[PBEsol] Mg3Cu2Zn2P4 in P-3m1, Al substituting for Zn, 1 in 8: density of electronic states g(E) within roughly 0.4 eV on either side of the Fermi level = 0.142 states/eV per atom
[r2SCAN] MgTiZr2 in P4/mmm, no. 123, H_i (q = 0) center, 36-atom cell: density of electronic states g(E) within roughly 0.4 eV on either side of the Fermi level = 0.805 states/eV per atom
[PBEsol] Mg2PdPt in Cmmm, no. 65: density of electronic states g(E) within roughly 0.4 eV on either side of the Fermi level = 0.234 states/eV per atom, G_H = 51.98 GPa, Young's modulus (Voigt–Reuss–Hill average) = 136.5 GPa, Poisson's ratio ν_H in the Hill approximation = 0.312
[WC] NiO6Sr2Ta in I4/m, no. 87, Ta_Sr (q = 0) center, 40-atom cell: density of electronic states g(E) within roughly 0.4 eV on either side of the Fermi level = 0.251 states/eV per atom, degree of spin polarisation around E_F = -0.64 %, total magnetization of the cell = 7.166 μ_B, highest spin moment of any atom = 1.395 μ_B
[r2SCAN] BaLa5S8 in I-4, neutral La vacancy (site 1 of 2), 28-atom cell (remark: doubtful: the cell, or its vacuum, may be too small for this result): density of electronic states g(E) within roughly 0.4 eV on either side of the Fermi level = 0.511 states/eV per atom
[rev-vdW-DF2] Ca3Cu2 in P4/mbm, no. 127, Sc_Ca center (6-fold site), 1 in 18: density of electronic states g(E) within roughly 0.4 eV on either side of the Fermi level = 0.718 states/eV per atom
[r2SCAN] AgTi2 in I4/mmm, no. 139: density of electronic states g(E) within roughly 0.4 eV on either side of the Fermi level = 0.718 states/eV per atom
[rVV10] hexagonal pentatitanium trisilicide, Sb_Ti center (15-fold site), 1 in 20: density of electronic states g(E) within roughly 0.4 eV on either side of the Fermi level = 0.800 states/eV per atom
[HSE12s] Y2Pt4Ga3Si in C222: density of electronic states g(E) within roughly 0.4 eV on either side of the Fermi level = 0.322 states/eV per atom
[LAK] Hf3Pd2Zr in P4mm, no. 99, Zr_Hf (q = 0) center (next to 9 Hf and 5 Pd), 24-atom cell: density of electronic states g(E) within roughly 0.4 eV on either side of the Fermi level = 0.626 states/eV per atom
[HISS] MnNiS4 in Imma, N substituting for S (next to 2 Mn and 1 Ni), 12.5% N (remark: not the ground state): density of electronic states g(E) within roughly 0.4 eV on either side of the Fermi level = 0.141 states/eV per atom, degree of spin polarisation around E_F = 99.72 %, total magnetization of the cell = 5 μ_B
[HSE06] Co2Ni3Pd3 in Cm, no. 8, Ag_Pd center (next to 2 Co, 5 Ni and 5 Pd), 1 in 9: density of electronic states g(E) within roughly 0.4 eV on either side of the Fermi level = 0.280 states/eV per atom, degree of spin polarisation around E_F = -25.01 %, total magnetization of the cell = 23.99 μ_B, highest spin moment of any atom = 2.313 μ_B
[MS-PBEl] TiB (titanium monoboride) in Cmcm, no. 63: density of electronic states g(E) within roughly 0.4 eV on either side of the Fermi level = 0.531 states/eV per atom
[r2SCAN] CuMo4Nb5 in P4/mmm, no. 123: density of electronic states g(E) within roughly 0.4 eV on either side of the Fermi level = 0.764 states/eV per atom
[LDA] Bi3La8SnTe4 in R-3m, no. 166, v_La (q = 0) center (next to 3 Bi and 3 Te), 32-atom cell: density of electronic states g(E) within roughly 0.4 eV on either side of the Fermi level = 0.343 states/eV per atom
[LDA] IrO2 (iridium oxide) in P42/mnm, no. 136, Cd_Ir center, 1 in 8: density of electronic states g(E) within roughly 0.4 eV on either side of the Fermi level = 0.531 states/eV per atom